{"compound": "Pd4Pt5Bi", "space_group": "I4/mmm", "method": "r2SCAN+rVV10", "formation energy per atom [eV atom⁻¹]": -0.10}
{"compound": "RhBi2", "space_group": "I4/mmm", "method": "r2SCAN+rVV10", "formation energy per atom [eV atom⁻¹]": -0.12}
{"compound": "zinc-blende CdTe", "space_group": "F-43m", "lab value": "formation enthalpy = -100 kJ/mol, or -0.52 eV/atom (β)", "method": "DFT-r2SCAN", "formation energy per atom [eV atom⁻¹]": -0.57}
{"compound": "Ca4Ga", "space_group": "Pbcm", "method": "DFT-r2SCAN", "formation energy per atom [eV atom⁻¹]": -0.21}
{"compound": "O1-CoO2", "space_group": "P-3m1", "method": "r2SCAN+U", "formation energy per atom [eV atom⁻¹]": -0.83}
{"compound": "Sc4Os2N", "space_group": "Fd-3m", "method": "DFT-r2SCAN", "formation energy per atom [eV atom⁻¹]": -0.73}
{"compound": "ordered Mg0.5Hg0.5Se", "space_group": "R-3m", "method": "DFT-r2SCAN", "formation energy per atom [eV atom⁻¹]": -0.78}
{"compound": "NaMnFeO4", "space_group": "Pmmn", "method": "DFT-r2SCAN", "formation energy per atom [eV atom⁻¹]": -1.89}
{"compound": "CaBiOBr2F", "space_group": "P4/nmm", "method": "DFT-r2SCAN", "formation energy per atom [eV atom⁻¹]": -2.27}
{"compound": "Cs2K2Mg3F10", "space_group": "I4/mmm", "method": "r2SCAN+rVV10", "formation energy per atom [eV atom⁻¹]": -3.53}
{"compound": "ordered Mg0.25Zn0.75Se", "space_group": "I-42m", "method": "DFT-r2SCAN", "formation energy per atom [eV atom⁻¹]": -0.99}
{"compound": "Sc3Nb6C8", "space_group": "P-31m", "method": "DFT-r2SCAN", "formation energy per atom [eV atom⁻¹]": -0.69}
{"compound": "SrSb(HTeO6)(OH)F", "space_group": "P21/c", "method": "DFT-r2SCAN", "formation energy per atom [eV atom⁻¹]": -1.72}
{"compound": "Y5IrSn3", "space_group": "Pnma", "method": "DFT-r2SCAN", "formation energy per atom [eV atom⁻¹]": -0.91}
{"compound": "SrCo4Si2", "space_group": "P4/nmm", "method": "DFT-r2SCAN", "formation energy per atom [eV atom⁻¹]": -0.32}
{"compound": "Ba3ZnTa2O9", "space_group": "P-3m1", "method": "HSEsol", "formation energy per atom [eV atom⁻¹]": -3.02}